First-principles data

L12 Al3Sc; r2SCAN (remark: not checked against measurements); G/A (ballistic) across (001): 0.581 ×10¹⁵ S/m²; G/A (ballistic) across (110): 0.572 ×10¹⁵ S/m²; G/A (ballistic) across (111): 0.546 ×10¹⁵ S/m²; orientation-averaged ballistic conductance per unit area: 0.569 ×10¹⁵ S/m²
amorphous Al2O3 with 7.2 OH/nm², MoO2Cl2 adsorbed on a full inhibitor layer of phenol (bound by phenol + OH* → C6H5O* + H2O; 3.6 per nm²), less one molecule per cell,, A = 1.11 nm², P = 10 Pa; transition-state theory on r2SCAN+rVV10 (remark: not checked against measurements; one patch of a glass that a learned potential made; the slab has a lower form; with estimated vibrations); log10(θ) at adsorption-desorption equilibrium for the intact molecule, 400 °C, reactions ignored: -5.9
GaN:Si (P63mc, [Si] = 2.7×10²¹ cm⁻³, 6.25% of Ga sites), regularly spaced neutral dopants, constrained to the pristine r2SCAN cell, no SO coupling; TASK on r2SCAN geometries (remark: the same calculation in HSE06 missed its lab check; the Fermi level is uncertain); height of the Fermi level above the valence band top: 4.706 eV; blue shift of the absorption edge: 2.049 eV
cubic Au3Cd (Pm-3m); r2SCAN + Boltzmann transport with electron-phonon scattering (remark: this method missed its lab check); phonon-limited electrical resistivity at 295 K: 6.21 μΩ·cm; phonon-limited electron mean free path at 295 K, calculated as ρλ divided by the phonon-limited resistivity: 14.2 nm
α-quartz SiO2 (P3221), P on Si's site next to interstitial O, charge 0, spin 1/2, about C2 symmetry, nucleus: P with 5 O at 1.57 to 1.65 Å, part of the defect, 1.57 Å from the atom with the most spin; HSE06 (remark: the isotropic part lacks core polarization); ³¹P HFC A_xx (principal value of smallest magnitude): -107 MHz; ³¹P A-tensor principal component of second-largest magnitude: -108 MHz; largest-magnitude principal value of the ³¹P hyperfine tensor: -112 MHz
bixbyite In2O3 (Ia-3), vacancy of O, charge +1, spin 1/2, about C1 symmetry, nucleus: O with 4 In at 2.15 to 2.28 Å, 2.15 Å from the atom with the most spin; DD-PBE0 on HSE06 geometries (remark: probably depends on the cell's size); ¹⁷O hyperfine coupling (A_xx + A_yy + A_zz)/3: -72.1 MHz; A_dip(¹⁷O) (A∥ = A_iso + 2A_dip): -5.56 MHz; spin density integrated over the atom's Voronoi cell: 0.049 electrons
4H-SiC (P63mc), P on Si's site next to interstitial H, on the hexagonal site of Si, net spin 1 μB at charge +1 and 0 μB at charge 0, in a metastable form at charge 0; HISS (remark: one charge is never the lowest (negative U); from an extrapolated curve; such barriers missed their lab check, and real ones can be far lower); classical barrier to electron trapping by the defect in charge state +1, from configuration-coordinate curves: 1.31 eV
Ti_W in free-standing monolayer 2H-WS2; r2SCAN+rVV10 (remark: a lower bound, as the guest's own compounds aren't counted; not checked against measurements); E^f[D^0] at the W-rich limit, with hcp Ti as the Ti reservoir: -0.48 eV; E^f[D^0] at the S-rich limit, with hcp Ti as the Ti reservoir: -3.03 eV
IrAl (Pm-3m), free-standing 1.85 nm diameter [100] nanowire, 60 atoms per repeat, as Al30Ir30, 300 K, current along the wire; r2SCAN (remark: not checked against measurements; the k-mesh may miscount a channel); conductance in the ballistic limit: 22.0 G₀; Sharvin conductance per unit area: 0.634 ×10¹⁵ S/m²; Sharvin conductance per unit area relative to the bulk value: 1.97; conductivity relative to bulk at the same constant relaxation time: 1.69
appearance of Cl⁺ from gaseous WCl3 under electron impact (co-products: WCl2 + 2 e⁻); r2SCAN-D4//ωB97X-D3(BJ) (remark: not checked against measurements; a ground state's spin is unsure); 0 K thermochemical limit for the reaction: 17.55 eV
w-ZnO:Mg with Mg at 66.7% of cation sites, film orientation (0001), 0% biaxial strain, single quasi-random Mg32Zn16O48 supercell, mono-domain; PBEsol (remark: not checked against measurements); elastic stiffness C11: 193 GPa; elastic stiffness C12: 107 GPa; elastic stiffness C13: 97 GPa; elastic stiffness C33: 157 GPa; elastic stiffness C44: 48 GPa
attack of aqueous HF2⁻ on the SiGe cluster model Ge(SiH3)2(OH)-GeH3 with cleavage of the Ge–Ge bond, with 3 extra water molecules treated explicitly, 1 mol L⁻¹ etchant, direct pathway involving no adduct; LC-ωPBE-D3(BJ)/SMD//B3LYP-D4 (remark: this method missed its lab check; in ωB97M-V/SMD it lies below a neighboring minimum, so is no barrier from that side); Gibbs energy ΔG of transition state 3 (hydrogen transfer step) with respect to infinitely separated reactants at 25 °C: 143.7 kJ/mol
gaseous Mo(SiH3)Cl3; ωB97M-V//ωB97X-D3(BJ); GS spin multiplicity: 3
amorphous InGaZnO_x (In/Ga/Zn molar ratio 2/1/3), O atom (bonded to 2 In and 2 Zn; 2.75 Å from the defect) at an O vacancy (charge +2; the missing O was bonded to 2 In and 1 Zn; nearest metals Zn at 2.1 Å, In at 2.2 Å, In at 2.3 Å, In at 3.3 Å and Zn at 3.5 Å); r2SCAN (remark: not checked against measurements; a learned potential made the glass; without the cell's charged background, about 0.2 eV higher per unit of positive charge; with the core hole its sign may differ); O 1s binding energy shift in the initial-state approximation, relative to the O mean in the pristine film: 0.18 eV; O 1s BE shift (initial state only, same atom, defective minus pristine): 0.34 eV
amorphous InGaZnO_x (In/Ga/Zn molar ratio 2/1/1), Zn atom (bonded to 3 O; 3.89 Å from the defect) at an O vacancy (charge 0; the missing O was bonded to 1 In, 1 Ga and 1 Zn; nearest metals Ga at 1.5 Å, In at 1.9 Å, Zn at 2.5 Å, Ga at 3.4 Å and Zn at 3.5 Å); HSE06 on r2SCAN geometries (remark: such values missed their lab check; a learned potential made the glass); C_Q (e²qQ/h) of ⁶⁷Zn: 52.2 MHz
O atom adsorbed on bare IrO2(110), coverage of 0.83 × 10¹⁴ cm⁻²; r2SCAN+rVV10 (remark: the thin slab distorts); adsorbate charge state from Bader charge analysis (net charge, electron gain negative): -0.53 e; work function shift upon adsorption: 0.33 eV; size of the Hirshfeld-partitioned spin moment on the adsorbed species: 0.82 μB
low-density amorphous InGaZnO4 (5.24 g/cm³), O atom (of a hydroxyl; neighbours Ga at 1.89 Å (which has 4 O), Zn at 2.02 Å (4 O); H at 0.973 Å; 0.97 Å from the defect) at interstitial H (charge +1; as a hydroxyl; nearest metals Ga at 2.4 Å, Zn at 2.5 Å, Ga at 2.7 Å, Ga at 3.4 Å and Zn at 3.5 Å), 1 eV line broadening, absolute energy scale set by the measured peak of ZnO; LAK with a full core hole on r2SCAN geometries (remark: such values missed their lab check; a learned potential made the glass); O K-edge absorption threshold (taken at a cross-section of 0.25 Mb): 533.40 eV; normalized first moment of the O K-edge XAS spectrum over 528–548 eV: 539.19 eV; energy position of peak 1 of 3 in the O K-edge X-ray absorption near-edge structure: 536.3 eV; photon energy of O K-edge absorption peak 2 of 3: 538.2 eV; photon energy at the 3rd of 3 O K-edge absorption maxima: 545.6 eV
amorphous HfO2 with 6.7 OH/nm², reaction [C6H6N]* + Ru(tmm)(CO)3 → [C6H6N]Ru(tmm)(CO)2* + CO (Ru(tmm)(CO)3 = tricarbonyl(trimethylenemethane)ruthenium) at a full inhibitor layer of aniline (bound by aniline + OH* → C6H6N* + H2O; 4.2 per nm²), less one molecule per cell,, A = 1.19 nm², P = 10 Pa; transition-state theory on ωB97M-V//r2SCAN+rVV10 (remark: not checked against measurements; from a constrained structure, not a true saddle; one patch of a glass that a learned potential made; with estimated vibrations); decadic logarithm of the rate coefficient in s⁻¹ for reaction out of the adsorbed state at 250 °C: -9.6
O-site N dopant in amorphous InGaZnO (In/Ga/Zn = 10/1/1), n-type limit (E_F at the CBM), chemical potentials set by ½N2 and ½O2, original first shell of the O site: Zn at 2.03 Å, In at 2.13, 2.16 and 2.37 Å; HISS (remark: a learned potential made the glass; not checked against measurements, and a related check on crystals missed; a single hole may be bound too weakly; one site in one model); E_f (q = 0): 4.64 eV
Co/Si-terminated CoSi(100) with adsorbed CH; rev-vdW-DF2; sum of net atomic Bader charges over the adsorbate: -1.59 e; work-function difference between the surface with and without the adsorbate, one adsorbate per 1.17 nm²: -0.10 eV; upper end of the adsorbate's harmonic vibrational spectrum: 3039 cm^-1
gas-phase reaction SiCl3CH3 → SiCl2CH2 + HCl; r2SCAN-D4//PBE0-D3(BJ); heat of reaction, ΔH, at 298 K: 343.3 kJ/mol
fragmentation of surface-bound Mo(NH)Cl4 into surface-bound MoCl4 and NH on the (001) face of beta-Mo2N terminated by molybdenum and nitrogen; harmonic transition-state theory on rev-vdW-DF2 (remark: this method missed its lab check on barriers); log10(k_1/s⁻¹), forward step, T = 200 °C: 2.1; log10(k_1/s⁻¹), forward step, T = 300 °C: 4.1; log10(k_1/s⁻¹), forward step, T = 400 °C: 5.6; log10 k_b (s⁻¹ per site, unit coverages) at 300 °C: -0.8
Mo(111) with one top-layer Mo atom replaced by Cu; rev-vdW-DF2; height h of Cu above the top atoms of the bare surface: 0.03 Å; off-centre displacement of the copper atom: 0.03 Å; minimum Cu–Mo interatomic distance: 2.48 Å; partial charge on Cu from Bader analysis: -0.33 e; maximal displacement magnitude among host atoms: 0.07 Å
monoclinic HfZrO4 (Pc), N_O, polar orthorhombic phase, Hf and Zr in alternate (001) planes, charge -1, on the O site with 2 Hf at 2.12 to 2.24 Å and 2 Zr at 2.15 to 2.26 Å, atom: Zr with 6 O at 2.08 to 2.29 Å and 1 N at 2.10 Å, 2.1 Å from the defect; r2SCAN ΔSCF (remark: such values missed their lab check, which had only other elements); Zr 3d XPS chemical shift relative to the defect-free host: -0.71 eV; initial-state term of ΔE_B(Zr 3d) (defective minus perfect crystal): -0.56 eV; final-state term of the Zr 3d CLS (referenced to the defect-free bulk): -0.15 eV